First-principles data

At the OFR2 level, a neutral Zn-on-Sn antisite in La2Zn5Sn (P21/m) (32-atom cell, from the pure elements) (remark: doubtful: it includes the strain energy of another functional's geometry) shows a formation energy of 1.34 eV.
According to PBEsol, substitutional F on the N site in Ta2CN (P-3m1) (site fraction 1/8) has a substitution energy of 0.89 eV.
At the optB88-vdW level, substitutional Sn on the Si site in Sc3CuZn3Si2 (P31m) (site fraction 1/6) (remark: doubtful: it includes the strain energy of another functional's geometry) shows a substitution energy of 0.98 eV.
According to HSE06, a sheet of Tl5InS4 (C2/m) (2 layers) has an ionization energy of 4.87 eV.